Simulation summary

crystal & space group & method & result \\
\hline
hexagonal Zr5Al3S & P6_3/mcm & r2SCAN & hydrostatic bulk modulus 116 GPa \\
Ca5Cu2N4 & P4/ncc & r2SCAN & G-modulus 35.0 GPa; Young's modulus (Y) 90.3 GPa; Poisson ratio 0.29; calculated density 3.26 g/cm³; hydrostatic bulk modulus 71.5 GPa; universal anisotropy index A^U 0.33 \\
orthorhombic AgInZrS4 & Imma & r2SCAN & B/G 3.35; longitudinal sound velocity 4.66 km s⁻¹; S-wave velocity V_S 2.16 km s⁻¹; average acoustic velocity 2.43 km s⁻¹; Debye temperature 255 K; minimum lattice thermal conductivity κ_min 0.62 W/m·K \\
orthorhombic Pb2NpS4 & Pbam & r²SCAN+rVV10 & J_s 0.19 T \\
trigonal Ba2PdGe6 & P-3m1 & r2SCAN & volume per atom 24 A^3/atom \\
monoclinic Sr2Mg(BO3)2 & C2/m & r²SCAN + spin-orbit coupling & VB spin splitting 0.00 meV; VB spin-splitting coefficient α 0.00 eV Å; CB spin splitting 0.00 meV; conduction-band spin-splitting coefficient α 0.00 eV Å \\
tetragonal Tl2NpO4 & I4/mmm & HSE06 & calculated band gap E_g 2.8 eV \\
SrV2TeO8 & C2/m & r2SCAN & formation energy from the elements -2.3 eV per atom \\
tetragonal Ti4AgZn5 & P4/mmm & r2SCAN & volume per atom 15 A^3/atom \\
orthorhombic ScInCl4 & Pbcn & r²SCAN+rVV10 & scandium 3d occupation number per atom 1.5; indium 5s occupation number per atom 1.9; barycentre of the filled part of the In 5s band referenced to the valence band edge E_v -1.83 eV; indium 5p occupation number per atom 0.7; chlorine 3p occupation number per atom 5.4; barycentre of the filled part of the Cl 3p band referenced to the valence band edge E_v -2.99 eV \\
Nb5Ni & Cmmm & r2SCAN & real part ε_1 of the complex permittivity for 633 nm light -19; imaginary part of the dielectric function at 633 nm 34 \\
orthorhombic La2Ag3Au4 & Fmmm & r2SCAN & electronic density of states at the Fermi level N(E_F) 0.56 per eV per atom \\
W3Mn8Al & P3m1 & r2SCAN & tungsten 5d density of states at the Fermi energy per eV per tungsten atom 0.90; manganese 3d density of states at the Fermi energy per eV per manganese atom 0.70; aluminum 3p density of states at the Fermi energy per eV per aluminum atom 0.15 \\
monoclinic YAg2SnSe4 & P2/m & r2SCAN & (ρλ)_max (worst transport axis) 53.6 ×10⁻¹⁶ Ω m² \\
rhombohedral VMnCo4Si2 & R-3m & r2SCAN & position of the reflectivity dip 620 nm; dip reflectance 44 % \\
monoclinic La6Bi3AsTe2 & C2/m & r²SCAN+rVV10 & lanthanum 5d density of states at the Fermi energy per eV per lanthanum atom 0.57; lanthanum 4f density of states at the Fermi energy per eV per lanthanum atom 0.091; bismuth 6s density of states at the Fermi energy per eV per bismuth atom 0.002; bismuth 6p density of states at the Fermi energy per eV per bismuth atom 0.090; arsenic 4s density of states at the Fermi energy per eV per arsenic atom 0.002; arsenic 4p density of states at the Fermi energy per eV per arsenic atom 0.057 \\